Computed values

r²SCAN + spin-orbit coupling run on Ag2GeHgO4 (No. 42), p-type carriers (remark: The undoped crystal's own electrons and holes change the coefficient by 10 μV/K or more up to 10²¹ per cm³ at 300 K, up to 10²¹ at 600 K and up to 10²¹ at 900 K, and the second set's often at heavier doping and lower temperature too. Those values, of which some even have their sign reversed, hang on the overlap, and on giving electrons and holes the same relaxation time. r2SCAN can close a real gap. HSE06 gives these bands a gap of 0.81 eV) finished: Seebeck coefficient at 300 K (doping 1e+18 per cm³) = -19 μV/K, Seebeck coefficient at 300 K (doping 1e+19 per cm³) = -16 μV/K, Seebeck coefficient at 300 K (doping 1e+20 per cm³) = 18 μV/K, Seebeck coefficient at 300 K (doping 1e+21 per cm³) = 87 μV/K
HSE06 + spin-orbit coupling run on CaCu2O2 (I41/amd), electrons finished: Seebeck coefficient at 300 K (doping 1e+18 per cm³) = -333 μV/K, Seebeck coefficient at 300 K (doping 1e+19 per cm³) = -153 μV/K, Seebeck coefficient at 300 K (doping 1e+20 per cm³) = -45 μV/K
HSE06 + spin-orbit coupling run on S3SnTi (No. 62), p-type carriers finished: Seebeck coefficient at 300 K (doping 1e+18 per cm³) = 473 μV/K, Seebeck coefficient at 300 K (doping 1e+19 per cm³) = 278 μV/K, Seebeck coefficient at 300 K (doping 1e+20 per cm³) = 107 μV/K, Seebeck coefficient at 300 K (doping 1e+21 per cm³) = 21 μV/K
r²SCAN + spin-orbit coupling run on cadmium sulphide (No. 160), p-type carriers finished: Seebeck coefficient at 300 K (doping 1e+18 per cm³) = 586 μV/K, Seebeck coefficient at 300 K (doping 1e+19 per cm³) = 390 μV/K, Seebeck coefficient at 300 K (doping 1e+20 per cm³) = 205 μV/K, Seebeck coefficient at 300 K (doping 1e+21 per cm³) = 64 μV/K
HSE06 + spin-orbit coupling run on paraelectric antimony sulfoiodide, p-type carriers finished: Seebeck coefficient at 300 K (doping 1e+18 per cm³) = 607 μV/K, Seebeck coefficient at 300 K (doping 1e+19 per cm³) = 410 μV/K, Seebeck coefficient at 300 K (doping 1e+20 per cm³) = 217 μV/K, Seebeck coefficient at 300 K (doping 1e+21 per cm³) = 81 μV/K
HSE06 + spin-orbit coupling run on Pb2Se5 (P1), electrons finished: Seebeck coefficient at 300 K (doping 1e+18 per cm³) = -497 μV/K, Seebeck coefficient at 300 K (doping 1e+19 per cm³) = -305 μV/K, Seebeck coefficient at 300 K (doping 1e+20 per cm³) = -145 μV/K, Seebeck coefficient at 300 K (doping 1e+21 per cm³) = -29 μV/K
HSE06 + spin-orbit coupling run on zinc-blende indium arsenide, n-type carriers finished: Seebeck coefficient at 300 K (doping 1e+18 per cm³) = -87 μV/K, Seebeck coefficient at 300 K (doping 1e+19 per cm³) = -31 μV/K
r²SCAN + spin-orbit coupling run on HfS4Ti (No. 10), p-type carriers (remark: The undoped crystal's own electrons and holes change the coefficient by 10 μV/K or more up to 10¹⁹ per cm³ at 600 K and up to 10¹⁹ at 900 K, and the second set's often at heavier doping and lower temperature too. Those values hang on the gap, and on giving electrons and holes the same relaxation time. r2SCAN usually makes a gap too narrow. HSE06 gives these bands a gap of 1.08 eV) finished: Seebeck coefficient at 300 K (doping 1e+18 per cm³) = 581 μV/K, Seebeck coefficient at 300 K (doping 1e+19 per cm³) = 383 μV/K, Seebeck coefficient at 300 K (doping 1e+20 per cm³) = 187 μV/K, Seebeck coefficient at 300 K (doping 1e+21 per cm³) = 52 μV/K
r²SCAN + spin-orbit coupling run on BaPtSi (No. 198), n-type carriers (remark: The undoped crystal's own electrons and holes change the coefficient by 10 μV/K or more up to 10²¹ per cm³ at 300 K, up to 10²¹ at 600 K and up to 10²¹ at 900 K, and the second set's often at heavier doping and lower temperature too. Those values, of which some even have their sign reversed, hang on the overlap, and on giving electrons and holes the same relaxation time. HSE06 gives these bands no gap) finished: Seebeck coefficient at 300 K (doping 1e+18 per cm³) = 5 μV/K, Seebeck coefficient at 300 K (doping 1e+19 per cm³) = 5 μV/K, Seebeck coefficient at 300 K (doping 1e+20 per cm³) = 5 μV/K, Seebeck coefficient at 300 K (doping 1e+21 per cm³) = 5 μV/K
r²SCAN + spin-orbit coupling run on AgInSSe (No. 9), p-type carriers (remark: The undoped crystal's own electrons and holes change the coefficient by 10 μV/K or more up to 10¹⁹ per cm³ at 900 K, and the second set's often at heavier doping and lower temperature too. Those values, of which some even have their sign reversed, hang on the gap, and on giving electrons and holes the same relaxation time. r2SCAN usually makes a gap too narrow. HSE06 gives these bands a gap of 1.22 eV) finished: Seebeck coefficient at 300 K (doping 1e+18 per cm³) = 463 μV/K, Seebeck coefficient at 300 K (doping 1e+19 per cm³) = 276 μV/K, Seebeck coefficient at 300 K (doping 1e+20 per cm³) = 141 μV/K, Seebeck coefficient at 300 K (doping 1e+21 per cm³) = 65 μV/K
r²SCAN + spin-orbit coupling run on Bi4S5Te (No. 12), p-type carriers (remark: The undoped crystal's own electrons and holes change the coefficient by 10 μV/K or more up to 10¹⁸ per cm³ at 300 K, up to 10²⁰ at 600 K and up to 10²⁰ at 900 K, and the second set's often at heavier doping and lower temperature too. Those values, of which some even have their sign reversed, hang on the gap, and on giving electrons and holes the same relaxation time. r2SCAN usually makes a gap too narrow. HSE06 gives these bands a gap of 0.33 eV) finished: Seebeck coefficient at 300 K (doping 1e+18 per cm³) = 356 μV/K, Seebeck coefficient at 300 K (doping 1e+19 per cm³) = 336 μV/K, Seebeck coefficient at 300 K (doping 1e+20 per cm³) = 162 μV/K, Seebeck coefficient at 300 K (doping 1e+21 per cm³) = 45 μV/K
HSE06 + spin-orbit coupling run on Au7Rb3 (No. 65), n-type carriers finished: Seebeck coefficient at 300 K (doping 1e+18 per cm³) = -2 μV/K, Seebeck coefficient at 300 K (doping 1e+19 per cm³) = -2 μV/K, Seebeck coefficient at 300 K (doping 1e+20 per cm³) = -1 μV/K, Seebeck coefficient at 300 K (doping 1e+21 per cm³) = 0 μV/K
r²SCAN + spin-orbit coupling run on monoclinic nickel diphosphide, n-type carriers (remark: The undoped crystal's own electrons and holes change the coefficient by 10 μV/K or more up to 10¹⁸ per cm³ at 600 K and up to 10¹⁹ at 900 K, and the second set's often at heavier doping and lower temperature too. Those values hang on the gap, and on giving electrons and holes the same relaxation time. r2SCAN usually makes a gap too narrow) finished: Seebeck coefficient at 300 K (doping 1e+18 per cm³) = -409 μV/K, Seebeck coefficient at 300 K (doping 1e+19 per cm³) = -221 μV/K, Seebeck coefficient at 300 K (doping 1e+20 per cm³) = -84 μV/K, Seebeck coefficient at 300 K (doping 1e+21 per cm³) = -49 μV/K
HSE06 + spin-orbit coupling run on Bi6O19Sr4 (No. 197), n-type carriers finished: Seebeck coefficient at 300 K (doping 1e+18 per cm³) = -368 μV/K, Seebeck coefficient at 300 K (doping 1e+19 per cm³) = -181 μV/K, Seebeck coefficient at 300 K (doping 1e+20 per cm³) = -54 μV/K
HSE06 + spin-orbit coupling run on MgS2 (No. 205), p-type carriers finished: Seebeck coefficient at 300 K (doping 1e+18 per cm³) = 649 μV/K, Seebeck coefficient at 300 K (doping 1e+19 per cm³) = 451 μV/K, Seebeck coefficient at 300 K (doping 1e+20 per cm³) = 255 μV/K, Seebeck coefficient at 300 K (doping 1e+21 per cm³) = 81 μV/K
HSE06 + spin-orbit coupling run on beta-quartz-type beryllium fluoride, n-type carriers finished: Seebeck coefficient at 300 K (doping 1e+18 per cm³) = -442 μV/K, Seebeck coefficient at 300 K (doping 1e+19 per cm³) = -248 μV/K, Seebeck coefficient at 300 K (doping 1e+20 per cm³) = -89 μV/K